First-principles data

Formula & System & Functional & Remark & Result \\
\hline
OH-terminated amorphous SiO$_2$ (4.1 OH nm⁻²) & etch step (*O)2SiF2 + HCOOH(g) → (*O)SiF2(OCHO) + *OH (HCOOH breaking the Si-O back bond; once the site has reacted with 1 HF), site: Si, initial bonds: F 1.57 Å, F 1.58 Å, O 1.60 Å, O 1.61 Å, bond broken: 1.61 Å, cell area: 1.45 nm² & transition-state theory on HSE06-D3(BJ)//r²SCAN+rVV10 with a ωB97M-V cluster correction & r2SCAN+rVV10 missed its lab check on barriers; one patch of a glass that a learned potential made; one site of one small amorphous model; the surface is metastable, as it has a lower form & log10 of the rate of crossing the barrier in s⁻¹ (from the gas at 1 Torr, per free site, 25 °C) -3.6; log10 of the rate of crossing the barrier in s⁻¹ (from the gas at 1 Torr, per free site, 250 °C) -1.7; log10 of the rate of crossing the barrier in s⁻¹ (from the gas at 1 Torr, per free site, 600 °C) -0.5; log10 of the rate constant of crossing the barrier in s⁻¹ (from the adsorbed state, 25 °C) -2.5; log10 of the rate constant of crossing the barrier in s⁻¹ (from the adsorbed state, 250 °C) 3.8; log10 of the rate constant of crossing the barrier in s⁻¹ (from the adsorbed state, 600 °C) 7.1 \\
fluorinated (10$\bar{1}$0) facet of wurtzite-phase ZnO carrying 11.9 F per square nanometre & reaction Zn* + THF(g) → Zn(THF)* at a top Zn atom (originally bonded to 4 F and 1 O), in-plane supercell area: 1.34 nm2 & r²SCAN+rVV10 & not checked against measurements; the surface is metastable, as it has a lower form & reaction energy of the ligand's uptake -1.12 eV \\
amorphous mixed oxide of indium, gallium and zinc in the atomic proportions 4:1:1 & Ga atom (neighbours O at 1.89, 1.93, 1.94 and 2.05 Å; H at 1.63 Å; nearest metal Zn at 3.18 Å; 1.63 Å from the defect) at an O vacancy holding one H (charge -1; as H on metal; the missing O was bonded to 2 In and 2 Ga; nearest metals Ga at 1.8 Å, Ga at 2.2 Å, In at 2.3 Å, In at 2.3 Å and Ga at 3.4 Å) & HSE06 ΔSCF on r²SCAN geometries & not checked against measurements; a learned potential made the glass; the structure isn't a minimum in HSE06; it may ionize in a larger cell; metals trap two of the electrons, and in HSE06 such forms are almost never as stable as charge +1; without the cell's charged background, about 0.2 eV higher per unit of positive charge & core-level Ga 2p binding-energy shift (relative to its element's mean in the defect-free film) -0.06 eV \\
NH$_3$* on Co/Si-terminated CoSi$_2$(110) & periodic surface cell of 1.21 square nanometres & optB88-vdW//rev-vdW-DF2 & not checked against measurements; at best metastable in rev-vdW-DF2; the program warned about an electronic state & mean adsorption energy per adsorbate (negative if bound) (6.6 per nm²) -0.41 eV \\